Calculated properties

[r²SCAN] triclinic SnPd8As2 in P-1: elastic stiffness constant C45 = -8.2 GPa, elastic stiffness constant C46 = 4.2 GPa, elastic stiffness constant C56 = 2.9 GPa
[r²SCAN+rVV10] triclinic Tm2(C2O4)3·6H2O in P-1: elastic stiffness constant C44 = 14.0 GPa, elastic stiffness constant C55 = 25.8 GPa, elastic stiffness constant C66 = 27.9 GPa, elastic stiffness constant C14 = -4.3 GPa, elastic stiffness constant C15 = -2.1 GPa, elastic stiffness constant C16 = 15.1 GPa
[r²SCAN+rVV10] C30H22Co2N4O10 in P-1: elastic stiffness constant C11 = 29.8 GPa, elastic stiffness constant C12 = 13.4 GPa, elastic stiffness constant C13 = 12.9 GPa, elastic stiffness constant C22 = 36.6 GPa, elastic stiffness constant C23 = 23.8 GPa, elastic stiffness constant C33 = 41.0 GPa
[r²SCAN] TaMn2 in Fd-3m: elastic stiffness constant C11 = 267 GPa, elastic stiffness constant C12 = 72.6 GPa, elastic stiffness constant C44 = 105 GPa
[r²SCAN] orthorhombic Rh3B2 in Fdd2: elastic stiffness constant C44 = 169 GPa, elastic stiffness constant C55 = 27.7 GPa, elastic stiffness constant C66 = 58.9 GPa
[r²SCAN] orthorhombic Al3Zn8Ca3 in Immm: elastic stiffness constant C11 = 131 GPa, elastic stiffness constant C12 = 56.7 GPa, elastic stiffness constant C13 = 23.0 GPa, elastic stiffness constant C22 = 86.9 GPa, elastic stiffness constant C23 = 41.2 GPa, elastic stiffness constant C33 = 127 GPa
[r²SCAN] orthorhombic AuCs2IF8 in Immm: elastic stiffness constant C11 = 29.0 GPa, elastic stiffness constant C12 = 7.9 GPa, elastic stiffness constant C13 = 15.8 GPa, elastic stiffness constant C22 = 39.0 GPa, elastic stiffness constant C23 = 19.5 GPa, elastic stiffness constant C33 = 51.6 GPa
[r²SCAN] orthorhombic Pd6ZrMg5 in Immm: elastic stiffness constant C11 = 171 GPa, elastic stiffness constant C12 = 93.5 GPa, elastic stiffness constant C13 = 58.9 GPa, elastic stiffness constant C22 = 131 GPa, elastic stiffness constant C23 = 96.3 GPa, elastic stiffness constant C33 = 170 GPa
[r²SCAN] cubic Ni5Sc in F-43m: elastic stiffness constant C11 = 276 GPa, elastic stiffness constant C12 = 124 GPa, elastic stiffness constant C44 = 95.0 GPa
[r²SCAN] trigonal NbTa3C2As2 in P3m1: elastic stiffness constant C11 = 365 GPa, elastic stiffness constant C12 = 126 GPa, elastic stiffness constant C13 = 169 GPa, elastic stiffness constant C33 = 400 GPa, elastic stiffness constant C44 = 179 GPa, elastic stiffness constant C14 = 0.3 GPa
[r²SCAN+rVV10] monoclinic C7H7CuINO2 in P2_1/c: elastic stiffness constant C11 = 25.0 GPa, elastic stiffness constant C12 = 16.0 GPa, elastic stiffness constant C13 = 9.4 GPa, elastic stiffness constant C22 = 32.0 GPa, elastic stiffness constant C23 = 12.7 GPa, elastic stiffness constant C33 = 22.1 GPa
[r²SCAN] monoclinic KSbB2O6 in Cc: elastic stiffness constant C46 = 35.9 GPa
[r²SCAN+rVV10] monoclinic C6H10N2Na2O10S2Zn in P2_1/c: elastic stiffness constant C11 = 74.5 GPa, elastic stiffness constant C12 = 24.1 GPa, elastic stiffness constant C13 = 17.8 GPa, elastic stiffness constant C22 = 34.3 GPa, elastic stiffness constant C23 = 20.0 GPa, elastic stiffness constant C33 = 41.8 GPa
[r²SCAN] monoclinic ZrYSr2O6 in P2_1/c: elastic stiffness constant C11 = 204 GPa, elastic stiffness constant C12 = 95.9 GPa, elastic stiffness constant C13 = 85.7 GPa, elastic stiffness constant C22 = 210 GPa, elastic stiffness constant C23 = 81.1 GPa, elastic stiffness constant C33 = 205 GPa
[r²SCAN] ZnGa7Al4 in P-1: elastic stiffness constant C44 = 9.8 GPa, elastic stiffness constant C55 = 9.0 GPa, elastic stiffness constant C66 = 13.0 GPa, elastic stiffness constant C14 = 0.4 GPa, elastic stiffness constant C15 = 1.3 GPa, elastic stiffness constant C16 = -0.6 GPa
[r²SCAN] monoclinic Ca2GeO4 in P2_1/c: elastic stiffness constant C46 = -9.6 GPa
[r²SCAN+U] AgFe(SeO4)2 in C2/m: elastic stiffness constant C46 = 8.9 GPa
[r²SCAN] CaAu8Zn4 in I4/mmm: elastic stiffness constant C11 = 175 GPa, elastic stiffness constant C12 = 101 GPa, elastic stiffness constant C13 = 84.8 GPa, elastic stiffness constant C33 = 142 GPa, elastic stiffness constant C44 = 13.0 GPa, elastic stiffness constant C66 = 27.3 GPa
[r²SCAN] NiCuSi in P63/mmc: elastic stiffness constant C11 = 306 GPa, elastic stiffness constant C12 = 194 GPa, elastic stiffness constant C13 = 106 GPa, elastic stiffness constant C33 = 324 GPa, elastic stiffness constant C44 = 43.7 GPa
[r²SCAN] orthorhombic Co2MoTa3 in Fmm2: elastic stiffness constant C11 = 418 GPa, elastic stiffness constant C12 = 150 GPa, elastic stiffness constant C13 = 169 GPa, elastic stiffness constant C22 = 353 GPa, elastic stiffness constant C23 = 224 GPa, elastic stiffness constant C33 = 370 GPa
[r²SCAN] orthorhombic Sc3AsO7 in C222_1: elastic stiffness constant C11 = 253 GPa, elastic stiffness constant C12 = 92.9 GPa, elastic stiffness constant C13 = 147 GPa, elastic stiffness constant C22 = 383 GPa, elastic stiffness constant C23 = 120 GPa, elastic stiffness constant C33 = 374 GPa
[r²SCAN] ScHfNb2C4 in R3m: elastic stiffness constant C11 = 513 GPa, elastic stiffness constant C12 = 124 GPa, elastic stiffness constant C13 = 128 GPa, elastic stiffness constant C33 = 480 GPa, elastic stiffness constant C44 = 190 GPa, elastic stiffness constant C14 = -14.0 GPa
[r²SCAN] monoclinic In5Co2Ti2Zr2 in P2/m: elastic stiffness constant C44 = 69.5 GPa, elastic stiffness constant C55 = 51.0 GPa, elastic stiffness constant C66 = 72.5 GPa, elastic stiffness constant C15 = -18.5 GPa, elastic stiffness constant C25 = 1.1 GPa, elastic stiffness constant C35 = 13.6 GPa
[r²SCAN+rVV10] kapellasite (Cu3ZnO6H6Cl2): elastic stiffness constant C11 = 116 GPa, elastic stiffness constant C12 = 50.4 GPa, elastic stiffness constant C13 = 26.2 GPa, elastic stiffness constant C33 = 67.1 GPa, elastic stiffness constant C44 = 19.4 GPa, elastic stiffness constant C14 = 1.2 GPa
[r²SCAN] BaCu(CO3)F2 in Pbcm: elastic stiffness constant C44 = 35.1 GPa, elastic stiffness constant C55 = 29.0 GPa, elastic stiffness constant C66 = 48.3 GPa
[r²SCAN+rVV10] monoclinic Bi2Te3 in C2/m (remark: elastically unstable): elastic stiffness constant C46 = 15.9 GPa
[r²SCAN] La8RuAu2 in C2/m: elastic stiffness constant C11 = 40.6 GPa, elastic stiffness constant C12 = 40.9 GPa, elastic stiffness constant C13 = 23.8 GPa, elastic stiffness constant C22 = 60.2 GPa, elastic stiffness constant C23 = 37.9 GPa, elastic stiffness constant C33 = 40.9 GPa
[r²SCAN+U] BaV13O18 in P-1: elastic stiffness constant C11 = 252 GPa, elastic stiffness constant C12 = 111 GPa, elastic stiffness constant C13 = 105 GPa, elastic stiffness constant C22 = 255 GPa, elastic stiffness constant C23 = 96.3 GPa, elastic stiffness constant C33 = 298 GPa
[r²SCAN] tetragonal CuIrSr2N in P4/mmm: elastic stiffness constant C11 = 115 GPa, elastic stiffness constant C12 = 21.3 GPa, elastic stiffness constant C13 = 32.5 GPa, elastic stiffness constant C33 = 368 GPa, elastic stiffness constant C44 = 24.1 GPa, elastic stiffness constant C66 = 21.8 GPa
[r²SCAN] tetragonal AgCuLaSi2 in I-4m2: elastic stiffness constant C11 = 179 GPa, elastic stiffness constant C12 = 57.4 GPa, elastic stiffness constant C13 = 73.6 GPa, elastic stiffness constant C33 = 175 GPa, elastic stiffness constant C44 = 80.0 GPa, elastic stiffness constant C66 = 56.4 GPa
[r²SCAN+rVV10] tetragonal In2MgTe4 in I-42m: elastic stiffness constant C11 = 42.9 GPa, elastic stiffness constant C12 = 28.4 GPa, elastic stiffness constant C13 = 21.2 GPa, elastic stiffness constant C33 = 36.5 GPa, elastic stiffness constant C44 = 19.0 GPa, elastic stiffness constant C66 = 25.2 GPa
[r²SCAN+U] monoclinic FeLiSi2O6 in C2/c: elastic stiffness constant C11 = 173 GPa, elastic stiffness constant C12 = 88.8 GPa, elastic stiffness constant C13 = 71.7 GPa, elastic stiffness constant C22 = 167 GPa, elastic stiffness constant C23 = 83.3 GPa, elastic stiffness constant C33 = 289 GPa